Computed values

With r2SCAN+rVV10, we obtain for C$_{16}$H$_{14}$Br$_2$CuN$_2$O$_4$ (C2/c) an electron density of states mass of 12 m_e, an effective density of conduction states at 300 K of 1.1e+21 per cm³, a distance to the next conduction band of its spin of 0.00 eV, a distance to the conduction bottom of the other spin of 0.87 eV, a hole mass of 3.2 m_e and a hole density of states mass of 3.5 m_e. Calculations on C$_{20}$H$_{20}$CuF$_6$N$_4$P (I-4) with r2SCAN+rVV10 yield an electron density of states mass of 3.9 m_e, an effective density of conduction states at 300 K of 1.9e+20 per cm³, a distance to the next conduction band of 0.03 eV, a hole density of states mass of 21 m_e, an effective density of valence states at 300 K of 2.4e+21 per cm³ and a distance to the next valence band of 0.07 eV. Calculations on LaY$_3$Mo$_4$O$_{14}$ (P-1) with r2SCAN+U yield an electron density of states mass of 1.3 m_e, an effective density of conduction states at 300 K of 3.7e+19 per cm³, a distance to the next conduction band of its spin of 0.48 eV, a distance to the conduction bottom of the other spin of 1.26 eV, a hole mass of 2.3 m_e and a hole density of states mass of 2.5 m_e. With r2SCAN meta-GGA, we obtain for RbAcSiO4 (P21/m) an electron density of states mass of 0.45 m_e, an effective density of conduction states at 300 K of 7.6e+18 per cm³, a distance to the next conduction band of 1.15 eV, a hole mass of 4.3 m_e, a hole density of states mass of 7.9 m_e and an effective density of valence states at 300 K of 5.6e+20 per cm³. With r2SCAN meta-GGA, we obtain for Rb$_2$Pu(PO$_4$)$_2$ (P-3) an electron density of states mass of 24 m_e, an effective density of conduction states at 300 K of 2.9e+21 per cm³, a distance to the next conduction band of its spin of 0.36 eV, a distance to the conduction bottom of the other spin of 0.99 eV, a hole mass of 23 m_e and a hole density of states mass of 12 m_e. Calculations on C20H24CdCl2N4O10 (P-1) with r2SCAN+rVV10 yield an electron density of states mass of 2.1 m_e, an effective density of conduction states at 300 K of 7.6e+19 per cm³, a distance to the next conduction band of 0.09 eV, a hole mass of 3.5 m_e, a hole density of states mass of 4.2 m_e and an effective density of valence states at 300 K of 2.1e+20 per cm³. With r2SCAN meta-GGA, we obtain for Pa$_6$NpN$_{12}$ (R-3) an electron density of states mass of 20 m_e, an effective density of conduction states at 300 K of 2.3e+21 per cm³, a distance to the next conduction band of its spin of 0.00 eV, a hole density of states mass of 25 m_e, an effective density of valence states at 300 K of 3.1e+21 per cm³ and a distance to the next valence band of its spin of 0.32 eV. Calculations on alpha-cristobalite AlPO$_4$ with r2SCAN meta-GGA yield an electron density of states mass of 0.55 m_e, an effective density of conduction states at 300 K of 1e+19 per cm³, a distance to the next conduction band of 2.60 eV, a hole mass of 3.2 m_e, a hole density of states mass of 2.8 m_e and an effective density of valence states at 300 K of 1.2e+20 per cm³. With r2SCAN+U, we obtain for TlAg2CeBr6 (R3) an electron density of states mass of 37 m_e, an effective density of conduction states at 300 K of 5.6e+21 per cm³, a distance to the next conduction band of its spin of 0.00 eV, a distance to the conduction bottom of the other spin of 0.62 eV, a hole mass of 10 m_e and a hole density of states mass of 14 m_e. Calculations on K$_2$SrNb$_6$Cl$_{18}$ (R-3) with r2SCAN meta-GGA yield an electron density of states mass of 17 m_e, an effective density of conduction states at 300 K of 1.8e+21 per cm³, a distance to the next conduction band of 0.00 eV, a hole mass of 14 m_e, a hole density of states mass of 6.2 m_e and an effective density of valence states at 300 K of 3.9e+20 per cm³. Calculations on C24H30N6O6S2 (P-1) with r2SCAN+rVV10 yield an electron density of states mass of 12 m_e, an effective density of conduction states at 300 K of 1.1e+21 per cm³, a distance to the next conduction band of 1.17 eV, a hole mass of 7.9 m_e, a hole density of states mass of 5.8 m_e and an effective density of valence states at 300 K of 3.5e+20 per cm³. Calculations on Be$_2$GeSiN$_4$ (I-4) with r2SCAN meta-GGA yield an electron density of states mass of 0.65 m_e, an effective density of conduction states at 300 K of 1.3e+19 per cm³, a distance to the next conduction band of 0.00 eV, a hole mass of 0.93 m_e, a hole density of states mass of 2.7 m_e and an effective density of valence states at 300 K of 1.1e+20 per cm³.